crystal, case, functional, remark, result
Si(001)-(2×1):H with non-rebonded SB steps, "reaction Si2H6(g) + H* → Si2H5* + H2(g) (exchange with a surface group; the molecule's Si atom gives one of its own H atoms to the leaving group, and takes the surface's) at a surface Si atom at a step's edge, 4.73 nm² cell", RPBE//r2SCAN+rVV10, not checked against measurements, "barrier height referenced to the adsorbed state 2.04 eV; relative energy of the transition state (zero = separated reactants) 2.27 eV; Eb,rev referenced to the adsorbed products 1.89 eV; effective energy barrier including the desorption step (largest climb from any state to any later state) 2.27 eV"
α-quartz SiO2(0001) with 9.7 geminal OH groups per nm², "etch step (*O)2Si(OH)2 + SF4(g) → (*O)2SiF(OH) + SF3(OH)(g) (SF4 replacing OH), 1.44 nm² cell", RPBE//r2SCAN+rVV10, r2SCAN+rVV10 missed its lab check on barriers, E(TS) − E(adsorbed state) 1.24 eV; apparent activation barrier relative to the separated reactants 1.37 eV; reverse barrier height referenced to the adsorbed products 1.26 eV; overall activation barrier including product desorption (maximum energy increase from any state to a subsequent one) 1.37 eV